DFT results

* diamond cubic silicon (space group Fd-3m), B substitutional next to interstitial Mn, charge +1, spin 5/2, about C3v symmetry, nucleus: Si with 1 B at 2.18 Å, 3 Si at 2.37 to 2.48 Å and 1 Mn at 2.60 Å, 2.6 Å from the atom with the most spin, mean of 3 alike: HSE (remark: the isotropic part lacks core polarization) ²⁹Si A-tensor principal component of least magnitude -1.09 MHz, intermediate-magnitude principal value of the ²⁹Si hyperfine tensor -1.36 MHz, largest-magnitude principal component of A(²⁹Si) -5.68 MHz
* SiH2F* dissociation to SiHF* + H* on Si-terminated IrSi(011) (cell axes ordered b < a < c): r2SCAN+rVV10//rev-vdW-DF2 (remark: not checked against measurements) reaction energy for separately adsorbed reactants and products -0.41 eV
* Be⁺ + F⁻ ion-pair channel in gas-phase electron–BeF collisions: B2GP-PLYP-D3(BJ)//ωB97X-D3(BJ) (remark: not checked against measurements) 0 K thermochemical limit for the reaction 11.49 eV
* clean (111) surface of palladium, etch step CH3F(g) → CH3 (on 1 Pd) + F (on 3 Pd) (CH3F breaking its C-F bond), in-plane supercell area: 1.05 nm2: rev-vdW-DF2//r2SCAN+rVV10 (remark: not checked against measurements; its electronic state is in doubt) ΔE_ads before reaction (negative if bound) -0.21 eV, ΔE from the separated reactants to the product 0.02 eV
* hexafluorobutadiene adsorbed on bare AlN(10-10), non-dissociative adsorption, θ = 1.08 nm⁻²: ωB97M-V//r2SCAN+rVV10 (remark: not checked against measurements; at best metastable, as a reacted form is lower in r2SCAN+rVV10) E_slab+ads − E_slab − E_ads,free -3.14 eV
* amorphous TiO2 with 4.1 OH per 100 Å² of surface, reaction C4H9S* → C4H8 + S* + H* at a full inhibitor layer of butanethiol (bound by BuSH + OH* → C4H9S* + H2O; 2.7 per nm²), 1.46 nm² periodic slab model: r2SCAN+rVV10 (remark: this method missed its lab check on layers' densities and losses; one patch of a glass that a learned potential made; other bonds change too) ΔEr (products adsorbed on the surface) 1.24 eV, reaction energy ΔE, products fully separated 1.89 eV, by-product desorption energy 0.65 eV
* bare TiN(100), Cl atom (in Cl2HSi; bonded to Si, and to Ti of the surface; one of 2 alike) of reacted SiHCl3 (split into Cl2HSi (on Ti) and Cl (on Ti)), coverage 0.86 per nm²: PBEsol ΔSCF on r2SCAN+rVV10 geometries (remark: its lab check passed, but had no case like this; other products may be lower) Cl 2p3/2 XPS peak position on a Fermi-referenced binding-energy scale calibrated with one measured line 199.72 eV
* ditantalum nitride (Ta2N) (space group P-31m), H bound to the N vacancy, lowest-energy N site, H coordinated to 6 Ta: r²SCAN smallest ħω of the three localized H modes in a rigid host lattice 86 meV, H vibrational energy ħω (middle of three modes, frozen host lattice) 96 meV, highest of the three localised-mode energies of hydrogen (frozen host) 96 meV
* S substituting for Sc at the Al3Sc(111)/Ta-terminated WC-type TaN(0001) coincidence interface, most stable solute position, Γ = 1/0.87 atoms/nm², 1:4 interface supercell, twisted by 0°, TaN lattice strained -1.6% and -1.6%: r²SCAN (remark: an idealized interface, with no sites tried inside the TaN) d_min(S-Ta) at the S solute 2.44 Å, d_min(S-Al) at the S solute 2.95 Å, d_min(S-N) at the S solute 3.22 Å, Bader partial charge of the S impurity atom -1.31 e, S solute Voronoi volume 16.7 Å^3
* ruthenium (Ru) (space group P63/mmc), nitrogen interstitial at the I1 intrinsic stacking fault on the (0001) plane: r²SCAN nitrogen Bader net charge at the most energetically favourable site within the fault -1.12 e, nearest-neighbor distance of N at the most stable fault site 1.965 Å, QTAIM charge of N at a site remote from the fault -1.13 e, dNN(N) far from the fault 2.006 Å, relaxation volume Ω_rel in the bulk-like region distant from the fault 8.0 Å^3
* a-In–Ga–Zn–O with cation ratio In:Ga:Zn = 5:1:3, Zn atom (bonded to 4 O; 3.20 Å from the defect) at an O vacancy holding one H (charge -1; as H on metal; the missing O was bonded to 3 In and 1 Zn; nearest metals In at 1.7 Å, Zn at 2.1 Å, In at 2.5 Å, In at 2.6 Å and In at 3.4 Å): r²SCAN (remark: not checked against measurements; a learned potential made the glass; it may ionize in a larger cell; metals trap two of the electrons, and in HSE06 such forms are almost never as stable as charge +1; without the cell's charged background, about 0.2 eV higher per unit of positive charge; with the core hole its sign may differ) initial-state Zn 1s binding energy relative to the average for zinc in the defect-free film -0.12 eV, initial-state Zn 1s core-level binding energy shift relative to the same atom in the defect-free structure 0.03 eV
* single Nb atom on freestanding pristine monolayer 1T-SnS2: RPBE on r2SCAN+rVV10 geometries (remark: not checked against measurements; may not be converged; a trap on the path costs more to leave; assumes that the spin changes freely) Eb for penetration through the sheet, from the landing site 1.46 eV
* amorphous InGaZnO4, O atom (bonded to 2 In and 1 Ga; 3.80 Å from the defect) at an O vacancy holding two H (charge +2; as one H on metal and a hydroxyl; the missing O was bonded to 3 In; nearest metals In at 2.0 Å, In at 2.1 Å, In at 2.3 Å, Zn at 3.1 Å and In at 3.2 Å): r²SCAN (remark: not checked against measurements; a learned potential made the glass; without the cell's charged background, about 0.2 eV higher per unit of positive charge; with the core hole its sign may differ) initial-state O 1s binding energy relative to the average for oxygen in the defect-free film -0.19 eV, initial-state O 1s core-level binding energy shift relative to the same atom in the defect-free structure -0.38 eV
* clean (110) surface of tungsten, one impact of a neutral 25 eV Ar atom, normal incidence, impact parameters 1.57 and 1.69 Å to two top-layer W atoms, slab at 0 K, depth measured from the topmost host atom, positive inward: r2SCAN molecular dynamics (remark: one trajectory, not a mean) shortest projectile–atom distance in the 1.2 fs snapshot 4.27 Å, shortest projectile–atom distance in the 7.1 fs snapshot 3.67 Å, shortest projectile–atom distance in the 13 fs snapshot 3.10 Å, shortest projectile–atom distance in the 19.1 fs snapshot 2.56 Å, shortest projectile–atom distance in the 25.4 fs snapshot 2.09 Å, shortest projectile–atom distance in the 33 fs snapshot 1.80 Å
* gaseous gallium tribromide (GaBr3), Br atom (bonded to Ga; one of 3 alike), in the isolated-molecule limit: r2SCAN+rVV10 interatomic distance between bonded Br and Ga atoms 2.25 Å
* Ce-substituted Hf0.5Zr0.5O2 (monoclinic, P21/c) with a Ce cation fraction of 6.25%, film constrained in plane to the (001) net of the polar phase, biaxially strained by 0%, own lowest-energy orientation, alloy modeled by one Hf15Zr15Ce2O64 SQS: LDA (remark: not checked against measurements) pseudocubic lattice parameter, shortest axis 5.025 Å, bpc (apc ≤ bpc ≤ cpc) 5.215 Å, largest of the three pseudocubic cell lengths 5.246 Å
* gas-phase reaction Ge(tBu)Cl3 → GeHCl3 + Me2C=CH2: PBE0-D3(BJ) (remark: not checked against measurements) ΔH(298 K) of reaction 138.2 kJ/mol, ΔS_rxn at 298 K and 1 bar 180 J/(mol K)
* electron-induced heterolytic cleavage CHFClI → CHFI⁺ + Cl⁻ in the gas phase: r2SCAN-D4//ωB97X-D3(BJ) (remark: not checked against measurements) 0 K thermochemical limit for the reaction 7.89 eV
* hexagonal lanthanum oxide (space group P-3m1), Sn at the La position next to a La vacancy defect, ground-state configuration along the migration path: r²SCAN (remark: a rival form or path lies close; depends on the cell's size; not checked against measurements) lowest eigenvalue of the elastic dipole tensor in charge state -2, with the Fermi level at the VBM (positive for lattice expansion) -5.5 eV, second-largest principal value of the elastic dipole tensor Pij at q = -2 with the Fermi level at the valence band edge (positive sign for expansion) -0.6 eV, maximum eigenvalue of the elastic dipole tensor Pij for q = -2 and EF = E_VBM (positive = expansive) 5.0 eV
* β-gallium oxide, interstitial C, M_tot = 1 μ_B at q = +1, M_tot = 0 μ_B at q = 0, metastable state at q = +1: r²SCAN (remark: one charge is never the lowest (negative U); such values missed their lab check) lattice relaxation energy in charge state +1, starting from the relaxed structure of charge state 0 1.09 eV, Huang–Rhys factor on the q = +1 potential energy surface, starting from the q = 0 structure 26, effective harmonic phonon energy of the q = +1 potential energy curve in the +1/0 configuration coordinate diagram 36 meV, lattice relaxation energy in charge state 0, starting from the relaxed structure of charge state +1 1.16 eV, Huang–Rhys factor on the q = 0 potential energy surface, starting from the q = +1 structure 25, effective harmonic phonon energy of the q = 0 potential energy curve in the +1/0 configuration coordinate diagram 41 meV
* a-In-Zn-O (cation ratio In:Zn = 1:1), O atom (bonded to 2 In and 2 Zn; 2.84 Å from the defect) at an O vacancy holding one H (charge +1; as H on metal; the missing O was bonded to 1 In and 3 Zn; nearest metals Zn at 1.9 Å, In at 1.9 Å, Zn at 2.1 Å, Zn at 2.6 Å and Zn at 3.3 Å): r²SCAN (remark: such values missed their lab check; a learned potential made the glass) C_Q(¹⁷O) -2.81 MHz, electric field gradient asymmetry parameter 0.35
* Si(001)-(2×1):Cl surface with SB steps of the rebonded type, bare only at the reaction site, reaction Cl* + H* → HCl(g) (recombinative desorption) at two neighbouring rebonded atoms at a step's foot (Si-Cl and Ge-H), 4.73 nm² simulation cell: transition-state theory on HSE06-D3(BJ)//r2SCAN+rVV10 with a CCSD(T) cluster correction (remark: r2SCAN+rVV10 missed its lab check on barriers; the products lie above the transition state; the saddle may be that of another motion) log₁₀ of the first-order rate constant for barrier crossing at 400 °C, in s⁻¹ -4.3, log₁₀ of the first-order rate constant for barrier crossing at 600 °C, in s⁻¹ 0.0, log₁₀ of the first-order rate constant for barrier crossing at 800 °C, in s⁻¹ 2.6, log₁₀ of the first-order rate constant for barrier crossing at 1000 °C, in s⁻¹ 4.5
* F substituting for one Ru atom at a depth of 1.3 Å in Al-terminated RuAl(100), off-site relaxation of F: RPBE on rescaled rev-vdW-DF2 geometries (remark: the same calculation in rev-vdW-DF2 missed its lab check on pure metals; metastable, as the impurity lies over 1 eV lower away from the site) energy to replace one ruthenium atom with fluorine, referred to gaseous HF less half a molecule of H2 and to solid ruthenium 2.71 eV, energy of the impurity at this site relative to the same kind of site 4.3 Å deep (negative means more stable here) 0.20 eV
* CuAu-I ordered In0.5Ga0.5As (space group P-4m2), Pt at the Ga position, total magnetization (μB): 1 for q = 0, 0 for q = -1: HISS (remark: from an extrapolated curve; such barriers missed their lab check, and real ones can be far lower) classical hole-capture energy barrier from the crossing of the configuration-coordinate curves, initial charge -1 0.21 eV
* the gas-phase dissociation CH2NMe2 → MeN=CH2 + CH3, parent molecule: dimethylaminomethyl radical: PBE0-D3(BJ)//ωB97X-D3(BJ) (remark: not checked against measurements) bond dissociation energy at 0 K 1.00 eV
* amorphous In2O3, O atom (bonded to 3 In at 2.07 to 2.17 Å), defect-free, quenched sample 1: r²SCAN (remark: such values missed their lab check; a learned potential made the glass) C_Q(¹⁷O) 5.93 MHz, electric field gradient asymmetry parameter 0.82
* a-In–Ga–Zn–O with cation ratio In:Ga:Zn = 2:1:1, O atom (bonded to 1 In, 1 Ga and 1 Zn at 1.87 to 2.10 Å), undefected host, quenched structure no. 4: HSE06 on r2SCAN geometries (remark: such values missed their lab check; a learned potential made the glass) C_Q(¹⁷O) 3.83 MHz
* amorphous In-Ga-Zn oxide (In:Ga:Zn = 1:2:1), O atom (bonded to 1 In, 1 Ga and 2 Zn; 3.75 Å from the defect) at interstitial H (charge +1; as a hydroxyl; nearest metals Zn at 2.4 Å, Zn at 2.5 Å, Zn at 2.7 Å, Ga at 3.1 Å and Ga at 3.1 Å): r²SCAN (remark: such values missed their lab check; a learned potential made the glass) C_Q(¹⁷O) -2.01 MHz, electric field gradient asymmetry parameter 0.75
* gaseous Ta(O)Et3: PBE0-D3(BJ) magnitude of the dipole moment 3.35 D, energy of the highest occupied molecular orbital -7.45 eV, theoretical E_LUMO − E_HOMO 6.35 eV, zero-point energy (ZPE) 508.9 kJ/mol, S°(298 K) 499 J/(mol K), strongest IR band position (harmonic) 1014 cm^-1
* amorphous Si3N4, surface groups: 4.3 NH2/nm² + 4.3 NH/nm², reaction C2F3O2* + H2O → CF3COOH + OH* at a full inhibitor layer of CF3COOH (bound by CF3COOH + NH2* → C2O2F3* + NH3; 3.4 per nm²), 1.16 nm² periodic slab model: ωB97M-V//r2SCAN+rVV10 (remark: r2SCAN+rVV10 missed its lab check on layers' densities and losses; its edge-sharing tetrahedra may be unusually reactive; one patch of a glass that a learned potential made; the slab has a lower form) final-state energy with products adsorbed, relative to reactants at infinite separation -0.74 eV, reaction energy between isolated reactants and isolated products 0.06 eV, by-product desorption energy 0.80 eV
* adsorption structure of N2H4 on bare, non-hydroxylated α-Al2O3(0001), non-dissociative adsorption, θ = 0.73 nm⁻²: ωB97M-V//r2SCAN+rVV10 E_slab+ads − E_slab − E_ads,free -1.97 eV
* Pt (space group Fm-3m), free-standing 1.11 nm thick (110) film, 8 atomic layers, 300 K, current along [001]: PBEsol + non-self-consistent spin-orbit coupling (remark: not checked against measurements) Sharvin conductance per unit width 12.9 G₀/nm, G_ballistic/A 0.901 ×10¹⁵ S/m², specific ballistic conductance (G/A) divided by its bulk value 0.512, bulk-normalized conductivity (CRTA, same τ as bulk) 0.263